Calculated properties

We ran r2SCAN+rVV10 on Hf₀.₅Zr₀.₅O₂:Ga (6.25 cat%) in the monoclinic P21/c phase with compensating V_O on 1.56% of sites (clamped to the polar phase's (001) plane at -2% biaxial strain, in its own lowest orientation, one quasi-random Hf15Zr15Ga2O63 cell) and found that its volume per cation is 33.52 Å^3 and its (σ_xx + σ_yy)/2 with z along the plane normal, tensile positive is -8.5 GPa.